Computed values

| compound | symmetry | theory | calculated widest band gap in the vicinity of the Fermi level [eV] | calculated E_LUMO − E_HOMO [eV] |
|---|---|---|---|---|
| CaCO3 | P-1 | HLE17 | 5.693 | 5.693 |